crystal  case  theory  remark  result
amorphous multicomponent oxide with In, Ga and Zn cations in a mole ratio of 2:3:1  O atom (neighbours Ga at 1.85 Å (which has 4 O), Ga at 1.86 Å (4 O), Zn at 2.01 Å (4 O)), pristine structure from quench run 5, 1 eV line broadening, absolute energy scale set by the measured peak of ZnO  LAK with a full core hole on r2SCAN geometries  such values missed their lab check; a learned potential made the glass  O K-edge onset energy (σ = 0.25 Mb) 532.38 eV; centre of gravity of the oxygen K-edge X-ray absorption spectrum over 528–548 eV 538.63 eV; oxygen K-edge absorption peak energy (1st of 2 peaks) 534.9 eV; energy of the 2nd of 2 peaks in the O K-edge XANES 537.3 eV
amorphous multicomponent oxide with In, Ga and Zn cations in a mole ratio of 4:1:1  O atom (neighbours In at 2.19 Å (which has 6 O), In at 2.20 Å (6 O), In at 2.24 Å (6 O), In at 2.36 Å (6 O), In at 2.46 Å (6 O)), pristine structure from quench run 6, 1 eV line broadening, absolute energy scale set by the measured peak of ZnO  r2SCAN with a full core hole  such values missed their lab check; a learned potential made the glass  O K-edge onset energy (σ = 0.25 Mb) 531.99 eV; centre of gravity of the oxygen K-edge X-ray absorption spectrum over 528–548 eV 537.86 eV; oxygen K-edge absorption peak energy (1st of 2 peaks) 534.1 eV; energy of the 2nd of 2 peaks in the O K-edge XANES 538.0 eV
amorphous InGaZnO4 (cooled at 3 K/ps)  O atom (neighbours Ga at 1.81 Å (which has 4 O), Zn at 1.94 Å (5 O), Zn at 1.99 Å (3 O); 2.85 Å from the defect) at an O vacancy (charge 0; the missing O was bonded to 1 In, 1 Ga and 1 Zn; nearest metals In at 1.7 Å, Zn at 2.0 Å, Ga at 2.1 Å, Zn at 2.8 Å and Ga at 3.1 Å), 1 eV broadening, energy scale calibrated to ZnO's measured peak  r2SCAN with half a core hole  such values missed their lab check; a learned potential made the glass; it may ionize in a larger cell  O K-edge onset energy (σ = 0.25 Mb) 531.57 eV; centre of gravity of the oxygen K-edge X-ray absorption spectrum over 528–548 eV 538.88 eV; oxygen K-edge absorption peak energy (1st of 3 peaks) 535.6 eV; energy of the 2nd of 3 peaks in the O K-edge XANES 540.2 eV; O K-edge XAS peak energy E_peak (3rd of 3) 542.3 eV
amorphous In-Zn-O with In:Zn = 2:1  O atom (neighbours Zn at 2.07 Å (which has 4 O), In at 2.12 Å (5 O), In at 2.14 Å (6 O), In at 2.15 Å (5 O)), pristine structure from quench run 4, 1 eV line broadening, absolute energy scale set by the measured peak of ZnO  LAK with a full core hole on r2SCAN geometries  such values missed their lab check; a learned potential made the glass  O K-edge onset energy (σ = 0.25 Mb) 531.54 eV; centre of gravity of the oxygen K-edge X-ray absorption spectrum over 528–548 eV 538.38 eV; oxygen K-edge absorption peak energy (1st of 2 peaks) 532.8 eV; energy of the 2nd of 2 peaks in the O K-edge XANES 538.0 eV
amorphous In-Ga-Zn oxide (In:Ga:Zn = 1:4:1)  O atom (of those within 4 Å) whose 1s level changes most at an O vacancy (charge 0)  r2SCAN with a full core hole  such values missed their lab check; a learned potential made the glass; some sites may ionize in a larger cell; some sites include a lasting rearrangement of the glass  mean O K-edge absorption onset over the 3 sites bonded to 1 In, 1 Ga and 1 Zn (cross-section threshold 0.25 Mb, 1 eV broadening, calibrated to the measured ZnO peak) 531.82 eV; site-averaged O K-edge XANES centroid (32 sites, range 528–548 eV, broadening 1 eV, aligned to the experimental ZnO peak) 538.70 eV; centroid energy Ec of the O K-edge X-ray absorption spectrum (integration window 528–548 eV, 1 eV broadening, measured ZnO peak as energy calibrant, smallest value for 32 sites) 538.32 eV; O K-edge XANES centroid energy (max. of 32 sites, range 528–548 eV, broadening 1 eV, calibrated to the expt. ZnO peak) 539.63 eV; O K-edge NEXAFS centroid variability between sites (1 SD, n = 32) 0.28 eV; centroid of the O K-edge X-ray absorption spectrum between 528 and 548 eV, broadened by 1 eV, aligned to the experimental peak of ZnO and averaged over the 8 sites where O is coordinated by 3 Ga 538.80 eV
amorphous In-Zn-O with In:Zn = 1:3  O atom (neighbours Zn at 2.04 Å (which has 4 O), Zn at 2.12 Å (5 O), In at 2.14 Å (6 O), In at 2.17 Å (5 O)), pristine structure from quench run 5, 1 eV line broadening, absolute energy scale set by the measured peak of ZnO  LAK with a full core hole on r2SCAN geometries  such values missed their lab check; a learned potential made the glass  O K-edge onset energy (σ = 0.25 Mb) 531.58 eV; centre of gravity of the oxygen K-edge X-ray absorption spectrum over 528–548 eV 538.09 eV; oxygen K-edge absorption peak energy (1st of 2 peaks) 533.4 eV; energy of the 2nd of 2 peaks in the O K-edge XANES 538.3 eV
amorphous In-Zn oxide (In:Zn = 1:1)  O atom (neighbours Zn at 2.00 Å (which has 4 O), Zn at 2.06 Å (4 O), In at 2.24 Å (6 O), In at 2.29 Å (6 O)), defect-free, quenched sample 6, 1 eV broadening, energy scale calibrated to ZnO's measured peak  r2SCAN with a full core hole  such values missed their lab check; a learned potential made the glass  O K-edge onset energy (σ = 0.25 Mb) 531.73 eV; centre of gravity of the oxygen K-edge X-ray absorption spectrum over 528–548 eV 538.14 eV; oxygen K-edge absorption peak energy (1st of 3 peaks) 533.8 eV; energy of the 2nd of 3 peaks in the O K-edge XANES 538.3 eV; O K-edge XAS peak energy E_peak (3rd of 3) 542.6 eV
amorphous multicomponent oxide with In, Ga and Zn cations in a mole ratio of 5:1:3  O atom (neighbours Zn at 1.92 Å (which has 4 O), In at 2.03 Å (5 O), In at 2.07 Å (6 O)), quenched structure 6 without defects, reorganized into a lower-energy form, spectrum broadened by 1 eV, energy scale aligned using the measured ZnO peak  r2SCAN with a full core hole  such values missed their lab check; a learned potential made the glass  O K-edge onset energy (σ = 0.25 Mb) 531.39 eV; centre of gravity of the oxygen K-edge X-ray absorption spectrum over 528–548 eV 538.68 eV; oxygen K-edge absorption peak energy (1st of 4 peaks) 533.6 eV; energy of the 2nd of 4 peaks in the O K-edge XANES 539.0 eV; O K-edge XAS peak energy E_peak (3rd of 4) 541.6 eV; 4th peak energy in O K-XANES (of 4 peaks) 545.3 eV